Calculated properties

DFT (LDA) run on VNi2Si3 in P-4m2 (remark: without LO-TO splitting) finished: highest-frequency Γ mode without LO–TO splitting = 392 cm⁻¹
DFT-r2SCAN run on La₅LuBi₂O₆ (lanthanum lutetium bismuth oxide) in Cm finished: CBM effective mass = 1.43 m0
BEEF-vdW run on Nb-Ru-Co compound NbRuCo₂ in P4/mmm, in the VRuCo₂ lattice finished: magnetization M = 0.00 μ_B/atom
DFT (LDA) run on Sn₂Cd₂AsSb₃ in C2, uniaxial strain ∥ [100]: -1.5% finished: computed Eg = 0.00 eV